- lanthanum iron silicide LaFeSi$_3$ (space group Fmm2): r2SCAN density of states within about 0.4 eV of the Fermi level 0.451 states/eV per atom, highest zone-centre vibration of the computed cell 376.9 cm⁻¹
- Ni2PdSe4 (space group Cmmm): PBEsol density of states within about 0.4 eV of the Fermi level 0.673 states/eV per atom, shear modulus (Hill average) 26.86 GPa, Young's modulus (Hill average) 72.43 GPa, highest zone-centre vibration of the computed cell 233.6 cm⁻¹, Poisson's ratio (Hill average) 0.348, longitudinal speed of sound in a polycrystal 3.930 km/s
- titanium niobium nitride Ti$_3$NbN (space group Pm$\bar{3}$m): PBEsol density of states within about 0.4 eV of the Fermi level 0.676 states/eV per atom
- Hf2SnPtSe8 (space group P2/m): BEEF-vdW density of states within about 0.4 eV of the Fermi level 0.291 states/eV per atom
- barium palladium silicide BaPdSi$_3$ (space group Fmm2): BLYP density of states within about 0.4 eV of the Fermi level 0.383 states/eV per atom
- strontium calcium antimonide SrCaSb$_4$ (space group P$\bar{1}$): r2SCAN density of states within about 0.4 eV of the Fermi level 0.261 states/eV per atom
- Pt$_3$S$_2$SeOTe$_2$ (space group Cm): optPBE-vdW density of states within about 0.4 eV of the Fermi level 0.209 states/eV per atom, energy of mixing from Pt3S2Se2Te2 and Pt3S2O2Te2 in the Cm structure 12.73 meV/atom
- zirconium molybdenum tin sulfide ZrMoSn$_2$S$_8$ (space group C2/m): TM density of states within about 0.4 eV of the Fermi level 0.452 states/eV per atom
- barium strontium gallium silicide BaSrGa$_2$Si$_2$ (space group Pmm2): PBEsol density of states within about 0.4 eV of the Fermi level 0.422 states/eV per atom, highest zone-centre vibration of the computed cell 362.5 cm⁻¹, energy of mixing from SrGaSi and BaGaSi in the P-6m2 structure 6.830 meV/atom
- Ta$_2$ZrSiC$_2$ (space group P6$_3$mc), on the lattice of ZrTa2AlC2: PBEsol density of states within about 0.4 eV of the Fermi level 0.381 states/eV per atom
- intermetallic Ta$_2$Ru$_6$Al$_3$Zn (space group I4mm): PBEsol density of states within about 0.4 eV of the Fermi level 0.536 states/eV per atom, shear modulus (Hill average) 116.4 GPa, Young's modulus (Hill average) 299.6 GPa, highest zone-centre vibration of the computed cell 364.6 cm⁻¹, Poisson's ratio (Hill average) 0.287, longitudinal speed of sound in a polycrystal 5.954 km/s
- intermetallic CoFe (space group R$\bar{3}$m): PBEsol+SOC density of states within about 0.4 eV of the Fermi level 0.898 states/eV per atom, largest spin moment on one atom 2.687 μB, largest orbital moment on one atom, in size 0.065 μB [lab value: Fe0.5Co0.5 (B2, Pm-3m): ordered moment 3 μB (for Fe, ordered alloy, approximate value, polarised neutron diffraction)]
- intermetallic TiVMoCo (space group Imm2): r²SCAN+rVV10 density of states within about 0.4 eV of the Fermi level 0.718 states/eV per atom
- cadmium mercury oxide Cd$_3$HgO$_4$ (space group Pm$\bar{3}$m): LDA density of states within about 0.4 eV of the Fermi level 0.102 states/eV per atom, highest zone-centre vibration of the computed cell 400.1 cm⁻¹, energy of mixing from CdO and HgO in the Fm-3m structure 0.696 meV/atom
- tantalum aluminum carbide Ta$_2$AlC (space group Cm): r²SCAN+SOC density of states within about 0.4 eV of the Fermi level 0.289 states/eV per atom
- intermetallic Ni$_2$PdSn (space group P4/mmm): r2SCAN density of states within about 0.4 eV of the Fermi level 0.723 states/eV per atom, shear modulus (Hill average) 75.45 GPa, Young's modulus (Hill average) 198.4 GPa, highest zone-centre vibration of the computed cell 255.5 cm⁻¹, Poisson's ratio (Hill average) 0.315, longitudinal speed of sound in a polycrystal 5.209 km/s